Computed values

According to DFT (PBEsol), the Ti2W2CN(100) surface (I-4m2) (8.4 Å film) has a surface energy of 2.38 J/m2.
At the DFT (PBEsol) level, the BaIn2Ir4Sn4(100) surface (I-42m) (10.6 Å film) shows a surface energy of 1.74 J/m2.
According to PET-OMat-S (machine-learned potential), the (110) surface of Ti5Ru4Ga (P4/mmm) (6.5 Å film) has a surface energy of 2.16 J/m2.
According to DFT (PBEsol), a (010) slab of barium disilicide (BaSi2) (C2/m) (6.3 Å film) has a surface energy of 0.66 J/m2.
At the DFT (PBEsol) level, the Au2Ag3(001) surface (C2/m) (4.5 Å film) shows a surface energy of 1.23 J/m2.
According to N12, the (010) surface of YSc5P6 (C2/m) (11.3 Å film) (remark: doubtful: it includes the strain energy of another functional's geometry) has a surface energy of 1.59 J/m2.
According to BEEF-vdW, the CoAu3Al6(11-20) surface (P3m1) (8.5 Å film) (remark: doubtful: it includes the strain energy of another functional's geometry) has a surface energy of 1.06 J/m2.
According to DFT-LDA, the (100) surface of HfTaC2 (P4/nmm) (8.0 Å film) (remark: doubtful: it includes the strain energy of another functional's geometry) has a surface energy of 3.93 J/m2.
According to DFT (PBEsol), the (010) surface of AlSb (Cm) (6.4 Å film) has a surface energy of 0.45 J/m2.
At the r2SCAN meta-GGA level, a (10-11) slab of lanthanum yttrium oxide (LaYO3) (P6/mmm) (8.1 Å film) shows a surface energy of 0.77 J/m2.
At the PET-OMAD-S (machine-learned potential) level, the Ga3N2P(100) surface (Imm2) (5.1 Å film) shows a surface energy of 1.22 J/m2.
According to r2SCAN+rVV10, the SrMgPd2(11-20) surface (R-3m) (6.8 Å film) (remark: doubtful: it includes the strain energy of another functional's geometry) has a surface energy of 1.08 J/m2.
According to DFT (PBEsol), the Ir2PtGe4(001) surface (C2/m) (11.3 Å film) has a surface energy of 1.49 J/m2.
According to HSE06 hybrid DFT, the SrRh2As2(100) surface (P2_1/c) (8.4 Å film) (remark: doubtful: it includes the strain energy of another functional's geometry) has a surface energy of 0.77 J/m2.
According to SevenNet-0 (machine-learned potential), the (100) surface of CaCu2O3 (Pmmn) (6.1 Å film) has a surface energy of 0.59 J/m2.
According to DFT (PBEsol), the Sc2BiSe(10-10) surface (R-3m) (4.6 Å film) has a surface energy of 0.79 J/m2.
According to HSE06 hybrid DFT, the RuIr(001) surface (Pmma) (9.4 Å film) (remark: doubtful: it includes the strain energy of another functional's geometry) has a surface energy of 3.22 J/m2.
At the DFT (PBEsol) level, the InGaAl2P2Sb2(010) surface (Cm) (8.3 Å film) shows a surface energy of 0.47 J/m2.
At the r2SCAN+SOC level, the Ta3MoSi2(110) surface (Fmm2) (6.5 Å film) (remark: doubtful: it includes the strain energy of another functional's geometry) shows a surface energy of 2.60 J/m2.
According to optB86b-vdW, the NbRu5(100) surface (Cmmm) (5.7 Å film) (remark: doubtful: it includes the strain energy of another functional's geometry) has a surface energy of 3.40 J/m2.
At the PET-OMat-S (machine-learned potential) level, the Ni3Cu(11-20) surface (R-3m) (3.7 Å film) shows a surface energy of 2.26 J/m2.
At the EAM (force field) level, the TaCu5(110) surface (P4/mmm) (5.7 Å film) shows a surface energy of 1.66 J/m2.
According to r2SCAN-L, the RhAg2F8(100) surface (C2/m) (9.6 Å film) (remark: doubtful: it includes the strain energy of another functional's geometry) has a surface energy of 0.22 J/m2.
At the SevenNet-l3i5 (machine-learned potential) level, the TiPdP(001) surface (Pnma) (14.6 Å film) shows a surface energy of 1.22 J/m2.